Calculated properties

compound & case & functional & remark & ΔE$_{B}$(Ga 1s, initial state) with respect to the pristine-film Ga average [eV] & initial-state ΔBE(Ga 1s) vs. the same atom without the defect [eV] \\
\hline
InGaZnO$_{4}$ in the amorphous phase & Ga atom (bonded to 4 O; 3.77 Å from the defect) at an O vacancy holding one H (charge -1; as H on metal; the missing O was bonded to 1 In, 1 Ga and 2 Zn; nearest metals Zn at 1.9 Å, Zn at 2.1 Å, In at 2.7 Å, Ga at 2.7 Å and Zn at 3.1 Å) & r2SCAN & not checked against measurements; a learned potential made the glass; metals trap two of the electrons, and in HSE06 such forms are almost never as stable as charge +1; without the cell's charged background, about 0.2 eV higher per unit of positive charge; with the core hole its sign may differ & 0.32 & 0.25 \\